Computed values

An In atom (bonded to 6 O; 3.97 Å from the defect) at an O vacancy holding one H (charge -1; as H on metal; the missing O was bonded to 2 Ga and 1 Zn; nearest metals Ga at 1.9 Å, Zn at 2.5 Å, Ga at 2.9 Å, Ga at 3.1 Å and In at 3.6 Å) in amorphous InGaZnO4 (a-InGaZnO4) was studied in DFT (r2SCAN) (remark: not checked against measurements; a learned potential made the glass; metals trap two of the electrons, and in HSE06 such forms are almost never as stable as charge +1; includes a lasting rearrangement of the glass; without the cell's charged background, about 0.2 eV higher per unit of positive charge; with the core hole its sign may differ), where its initial-state ΔBE(In 1s) vs. the In mean in the defect-free film equals -0.43 eV and its initial-state In 1s core-level binding energy shift relative to the same atom in the defect-free structure equals 0.05 eV.